{"compound": "Rh6PtAl", "space_group": "C2/m, monoclinic", "method": "DFT (r2SCAN)", "absorptive part of the interband relative permittivity at 3 eV": 15, "absorptive part of the interband relative permittivity at 5 eV": 5.1}
{"compound": "Sc6SbO12", "space_group": "R-3, rhombohedral", "method": "DFT (r2SCAN)", "scandium 3d occupation number per atom": 1.2, "band center ε_3d − EF of occupied Sc states [eV]": -2.35, "antimony 5s occupation number per atom": 0.6, "band center ε_5s − EF of occupied Sb states [eV]": -7.40, "antimony 5p occupation number per atom": 1.0, "band center ε_5p − EF of occupied Sb states [eV]": -4.35}
{"compound": "Li3Sn2", "space_group": "P2_1/m, monoclinic", "method": "DFT (r2SCAN)", "formation enthalpy [eV atom⁻¹]": -0.37}
{"compound": "SrCo2(AsO4)2", "space_group": "P-1, triclinic", "method": "r2SCAN+U", "single-crystal elastic constant C44 [GPa]": 46.6, "single-crystal elastic constant C55 [GPa]": 42.2, "single-crystal elastic constant C66 [GPa]": 41.4, "single-crystal elastic constant C14 [GPa]": -11.3, "single-crystal elastic constant C15 [GPa]": -13.1, "single-crystal elastic constant C16 [GPa]": 7.0}